Simulation summary

crystal, case, method, remark, p contribution to the site's PAW-sphere spin magnetisation [electrons]
α-quartz SiO2, "vacancy-germanium pair (VO–GeSi), charge +1, spin 1/2, about C1 symmetry, nucleus: O with 1 Si at 1.61 Å and 1 Ge at 1.75 Å, 1.75 Å from the atom with the most spin, the 3rd highest in isotropic coupling's size of 3 such", HSE06, this charge is never the stable one, 0.103
sinoite (Si2N2O), "nitrogen vacancy (VN), charge -2, spin 1/2, about C1 symmetry, nucleus: N with 3 Si at 1.70 to 1.80 Å, 3.88 Å from the atom with the most spin", HSE06, -, 0.018